Simulation summary

harmonic transition-state theory on optB88-vdW//rev-vdW-DF2 gives MoO2I2(a) → MoO2I(a) + I(a) on the Mo(110) surface with a preadsorbed oxygen density of 10.7 atoms/nm² (A = 1.12 nm²) (remark: the same calculation in rev-vdW-DF2 missed its lab check on clean surfaces' barriers; the layer rearranges into a higher form than its reference, and a lower one may exist; it may split as it lands; the layer has a lower arrangement that the search missed; the barrier may be far too high, as the path may not begin at the reactant's lowest pose; no saddle was found on the path) a log10 of the forward rate constant in s⁻¹ (200 °C) of 8.7, a log10 of the forward rate constant in s⁻¹ (300 °C) of 9.6 and a log10 of the forward rate constant in s⁻¹ (400 °C) of 10.2.

harmonic transition-state theory on optB88-vdW//rev-vdW-DF2 gives surface decomposition of SiI2CH3* to SiICH3* + I* on the Si termination of tetragonal-phase MoSi2(112) (remark: the same calculation in rev-vdW-DF2 missed its lab check on barriers) a log10 of the forward rate constant in s⁻¹ (200 °C) of 7.9, a log10 of the forward rate constant in s⁻¹ (300 °C) of 8.7, a log10 of the forward rate constant in s⁻¹ (400 °C) of 9.2 and a log10 of the backward rate constant in s⁻¹ (300 °C, per site at unit coverages) of 5.8.